Simulation summary

the reaction COOH* → CO* + OH* on Si/Ti-terminated C54-TiSi2(131) (axes a < b < c) by r²SCAN+rVV10//rev-vdW-DF2 (remark: not checked against measurements) => energy change of the surface reaction, each species adsorbed on its own -1.19 eV
the reaction SiH2Cl2* → SiH2Cl* + Cl* on Si-terminated Mo3Si(110) precovered with 7.4 Br per nm², 1.35 nm² cell by rev-vdW-DF2 (remark: not checked against measurements) => energy change of the surface reaction, each species adsorbed on its own 1.27 eV
a-Si2N2O (1.7 NH2 nm⁻², 3.4 OH nm⁻², 3.4 NH nm⁻²), etch step (*NH)2(*O)SiF + HF(g) + HF(g) → (*NH)(*O)SiF2 + *NH2 + HF(g) (HF breaking the Si-N back bond, with a second HF as the proton's relay), before its 1.71 Å bond breaks, the reacting Si has bonded neighbors F at 1.59 Å, O at 1.64 Å and N at 1.69 and 1.71 Å, simulation cell area 1.18 nm² by rev-vdW-DF2//r²SCAN+rVV10 (remark: not checked against measurements; its edge-sharing tetrahedra may be unusually reactive; one patch of a glass that a learned potential made; one site of one small amorphous model; the surface is metastable, as it has a lower form) => E_rxn (non-interacting products minus non-interacting reactants) -1.15 eV, reaction energy from separated reactants to adsorbed products -1.48 eV, desorption energy of the gas-phase product 0.33 eV
surface step ZrI4* + AlCl3* → AlCl3I* + ZrI3* at the Al-terminated (110) facet of D0_23-type ZrAl3 by RPBE//rev-vdW-DF2 (remark: this method puts whole depositions too far uphill) => energy change of the surface reaction, each species adsorbed on its own 0.86 eV
step in which adsorbed Si2H6 and adsorbed I react to give adsorbed SiH3SiH2 and adsorbed HI on Si/Ti-terminated Ti5Si3(0001) by rev-vdW-DF2 (remark: not checked against measurements; the program warned about an electronic state) => energy change of the surface reaction, each species adsorbed on its own 2.01 eV
surface dissociation step RuCl2(CO)3* + * → RuCl(CO)3* + Cl* on Al/Ru-terminated RuAl(110) by r²SCAN+rVV10//rev-vdW-DF2 (remark: this method puts whole depositions too far uphill; the slab's lower magnetic state isn't used) => energy change of the surface reaction, each species adsorbed on its own -0.86 eV
surface dissociation step CH3CCH* + * → CH3CC* + H* on Co/Si-terminated CoSi2(110) by r²SCAN+rVV10//rev-vdW-DF2 (remark: not checked against measurements) => energy change of the surface reaction, each species adsorbed on its own 0.89 eV
α-cristobalite SiO2(101) surface with a single-silanol density of 4.9 nm⁻², reaction O-Co(EtCp)* + H2O → O-Co(OH)* + EtCpH (co-reactant's ligand exchange; following O-H* + Co(EtCp)2 → O-Co(EtCp)* + EtCpH; the grafted Co is bonded to one O and one OH of the surface), 1.63 nm² slab cell by ωB97M-V//r²SCAN+rVV10 (remark: not checked against measurements) => reaction energy with both reactants and products at infinite separation 0.77 eV, reaction energy from separated reactants to adsorbed products, before desorption -0.24 eV, product desorption energy 1.01 eV
reaction Cu(hfac)2* + H* → Cu(hfac)* + Hhfac* on Al/Cu-terminated θ-CuAl2(101), Hhfac: hexafluoroacetylacetone (enol), hfac: hexafluoroacetylacetonate by RPBE//rev-vdW-DF2 (remark: this method puts whole depositions too far uphill; a bond is so stretched that an adsorbate may be little more than its pieces) => energy change of the surface reaction, each species adsorbed on its own -0.37 eV
bare wurtzite ZnO(10-10), etch step F2(g) → 2 F (each on 2 Zn) (F2 breaking its F-F bond), 1.34 nm² cell by RPBE//r²SCAN+rVV10 (remark: not checked against measurements) => product energy relative to the separated reactants -3.57 eV
bond-breaking step NH3* → NH2* + hydrogen adatom on iridium (111) with a preadsorbed PF3 density of 2.9 nm⁻², simulation cell of 1.03 nm² in the surface plane by optB88-vdW//rev-vdW-DF2 (remark: not checked against measurements) => energy change of the surface reaction, each species adsorbed on its own 0.43 eV
hydroxylated HfO2(001) of the monoclinic phase, with 7.6 bridging OH groups per nm², reaction O-H* + O-Si(SiCl3)Cl2* → (O)2Si(SiCl3)Cl* + HCl (later ligand exchange; following O-H* + Si2Cl6 → O-Si(SiCl3)Cl2* + HCl; the grafted Si is bonded to two O and one OH of the surface; SiCl3 = trichlorosilyl), periodic cell with a 1.06 nm² cross section by r²SCAN+rVV10 (remark: not checked against measurements) => ΔE_rxn (to separated products) 1.80 eV, E_rxn to the separated products, at the best site found 0.77 eV
the reaction SiH3CH3* → CH3* + SiH3* on Si-terminated PtSi(011) (axes b < a < c) precovered with 3.8 CH3 per nm², 1.58 nm² cell by rev-vdW-DF2 (remark: not checked against measurements) => energy change of the surface reaction, each species adsorbed on its own -1.25 eV
hydrogen-covered Si0.75Ge0.25 (001) surface with 2×1 periodicity, apart from the reaction site, reaction Ge2H6(g) → GeH3* + GeH3* (dissociative adsorption) at the two atoms of one dimer (bare Si and bare Si), 2.41 nm² slab cell by HSE06-D3(BJ)//r²SCAN+rVV10 (remark: not checked against measurements; one random arrangement of the alloy; other bonds change too; the product isn't quite the equation's) => reaction energy from separated reactants to product -1.49 eV
reaction SiH2Cl2* → SiH2Cl* + Cl* on Si-terminated NbSi2(10-12) precovered with 7.8 CH3 per nm², simulation cell of 1.53 nm² in the surface plane by rev-vdW-DF2 (remark: not checked against measurements; the surface itself rearranges; it may split as it lands; the layer rearranges into a higher form than its reference, and a lower one may exist; may include a further rebuilding of the surface) => energy change of the surface reaction, each species adsorbed on its own -0.42 eV
the reaction Mo(N(CH3)2)4(NH2)* + H* → Mo(N(CH3)2)3(NH2)* + HN(CH3)2* on Mo/N-terminated β-Mo2N(001) by optB88-vdW//rev-vdW-DF2 (remark: this method puts whole depositions too far uphill) => energy change of the surface reaction, each species adsorbed on its own -1.02 eV
C96H54 model of a-C:H at 36 at% H, reaction C-C + HBr → C-Br + H-C of one molecule with one C-C bond, on average for 2 bonds taken as representative by r²SCAN+rVV10 (remark: this method missed its lab check on reaction energies; the glass is a bond-switching model; many such bonds gave no path; at some sites the product is barely a minimum) => energy of the product minus that of the free molecule plus the empty glass 2.00 eV
amorphous GeSe network, reaction Ge-Se + HF → Ge-F + H-Se of one molecule with one Ge-Se bond, for a single 2.37 Å bond selected for its low transition-state energy, attacked Ge coordinated by 2 Se and 2 Ge, leaving Se by 2 Ge, Ge–Se–Ge angle 113° by rev-vdW-DF2 on r²SCAN+rVV10 geometries (remark: the same calculation in r2SCAN+rVV10 missed its lab check on reaction energies; a learned potential made the glass; the attacked bond doesn't fully break) => energy of the product minus that of the free molecule plus the empty glass 0.08 eV
the reaction Mo(CO)3* → Mo(CO)2* + CO* on Mo/Si-terminated tetragonal MoSi2(110) by rev-vdW-DF2 (remark: this method puts whole depositions too far uphill) => energy change of the surface reaction, each species adsorbed on its own -0.60 eV
amorphous Si3N4 surface terminated with 4.3 NH2 and 4.3 NH per nm², etch step (*N)SiF3 + HF(g) → *NH + SiF4(g) (HF breaking the last Si-N back bond, with a neighbouring group of the surface as the proton's relay; once the site has reacted with 2 HF; the site also has a dative bond to *NH2), Si site, nearest neighbors before the step: F 1.61 Å, F 1.61 Å, F 1.63 Å, N 1.73 Å, N 2.15 Å, bond broken: 1.73 Å, cell area: 1.16 nm² by r²SCAN+rVV10 (remark: not checked against measurements; its edge-sharing tetrahedra may be unusually reactive; one patch of a glass that a learned potential made; one site of one small amorphous model; the surface is metastable, as it has a lower form) => E_rxn (non-interacting products minus non-interacting reactants) -0.49 eV, reaction energy from separated reactants to adsorbed products -1.18 eV, desorption energy of the gas-phase product 0.69 eV
reaction Ni(tmeda)Cl2* → Ni(CH3N(CH3)CH2CHN(CH3)CH3)Cl2* + H* on Ni/Si-terminated NiSi(010) (axes b < a < c), tmeda: tetramethylethylenediamine by rev-vdW-DF2 (remark: this method puts whole depositions too far uphill) => energy change of the surface reaction, each species adsorbed on its own -0.13 eV
amorphous LaAlO3, reaction Al-O + HF → Al-F + H-O of one molecule with one Al-O bond, at one 1.78 Å bond picked for a low transition state, with the attacked Al bonded to 4 O, and the leaving O to 3 Al and 1 La at angles of 91°, 92° and 175° to the bond by rev-vdW-DF2 on r²SCAN+rVV10 geometries (remark: the same calculation in r2SCAN+rVV10 missed its lab check on reaction energies; a learned potential made the glass; other bonds change too; the search is unsure in glasses with a metal; the molecule falls apart with no barrier; the attacked bond doesn't fully break) => energy of the product minus that of the free molecule plus the empty glass -1.34 eV
amorphous Y2O3, reaction Y-O + NH3 → Y-NH2 + H-O of one molecule with one Y-O bond, at one 2.33 Å bond picked for a low product, with the attacked Y bonded to 7 O, and the leaving O to 4 Y at angles of 103°, 132° and 139° to the bond by PBE0-D3(BJ) on r²SCAN+rVV10 geometries (remark: the same calculation in r2SCAN+rVV10 missed its lab check on reaction energies; a learned potential made the glass; other bonds change too; the search is unsure in glasses with a metal; includes a lasting rearrangement of the glass) => energy of the product minus that of the free molecule plus the empty glass -0.91 eV
amorphous GeSe2 network, reaction Ge-Se + HBr → Ge-Br + H-Se of one molecule with one Ge-Se bond, a single typical 2.36 Å bond between the attacked Ge (bound to 4 Se) and the leaving Se (bound to 2 Ge, bond angle 102°) by rev-vdW-DF2 on r²SCAN+rVV10 geometries (remark: the same calculation in r2SCAN+rVV10 missed its lab check on reaction energies; a learned potential made the glass) => energy of the product minus that of the free molecule plus the empty glass 0.29 eV
elementary step Rh(CF3C(O)CC(CF3)O)(CO)2* → Rh(CO)2* + CF3C(O)CC(CF3)O* over the Rh(211) slab by r²SCAN+rVV10//rev-vdW-DF2 (remark: this method puts whole depositions too far uphill; the slab's lower magnetic state isn't used) => energy change of the surface reaction, each species adsorbed on its own -0.29 eV
otherwise clean AlAs(001)-c(4×4)β, reaction C(CH3)3* → H* + CH2C(CH3)2(g) (β-hydride elimination; the group's β H atom goes to a surface As atom that is two bonds from its site) at the two atoms of one dimer (As-C(CH3)3 and bare As), central dimer of the block, 1.28 nm² surface cell by HSE06-D3(BJ)//r²SCAN+rVV10 (remark: not checked against measurements) => reaction energy including product desorption 1.43 eV, reaction energy with products still adsorbed 0.97 eV, product desorption energy 0.46 eV
the reaction AlCpI* → Al(Cp)* + I* on Al/Cu-terminated η2-CuAl(001) (axes b < c < a) by RPBE//rev-vdW-DF2 (remark: this method puts whole depositions too far uphill; an adsorbate has partly split) => energy change of the surface reaction, each species adsorbed on its own -0.12 eV
Ge(111), with one F on each top Ge atom, etch step (*Ge)2GeF2 + H(g) → (*Ge)GeHF2 + *Ge• (H• breaking the Ge-Ge back bond; once the site has reacted with 1 F2), 1.25 nm² cell by rev-vdW-DF2//r²SCAN+rVV10 (remark: not checked against measurements; an adsorbed atom starts beneath the surface) => product energy relative to the separated reactants -1.48 eV, ΔE_r for the best of the sites examined (separated reactants to product) -1.73 eV
amorphous AlN, reaction Al-N + H2S → Al-SH + H-N of one molecule with one Al-N bond, at one 1.84 Å bond picked for a low transition state, with the attacked Al bonded to 4 N, and the leaving N to 4 Al at angles of 87°, 119° and 125° to the bond by r²SCAN+rVV10 (remark: this method missed its lab check on reaction energies; a learned potential made the glass; other bonds change too; the search is unsure in glasses with a metal; the attacked bond doesn't fully break) => energy of the product minus that of the free molecule plus the empty glass 0.58 eV
fivefold-coordinated site on the α-AlF3 (01-12) surface, ligand transfer F* + NbCl5 → Cl* + NbFCl4, which hands Cl to a top Al atom (originally bonded to 5 F), lateral cell area of 1.92 nm² by HSE06-D3(BJ)//r²SCAN+rVV10 (remark: not checked against measurements; the ligand ends on another atom) => energy of the separated products relative to the separated reactants 0.11 eV
surface reaction Al(CH3)3* + NiCl2* ⟶ Al(CH3)3Cl* + NiCl* on the Al-terminated Ni2Al3(10-11) slab by RPBE//rev-vdW-DF2 (remark: this method puts whole depositions too far uphill) => energy change of the surface reaction, each species adsorbed on its own -0.08 eV
iodine transfer from adsorbed SiF2I to the Si-terminated HfSi(210) surface (b < c < a setting) to form adsorbed SiF2 by rev-vdW-DF2 (remark: not checked against measurements) => energy change of the surface reaction, each species adsorbed on its own 0.04 eV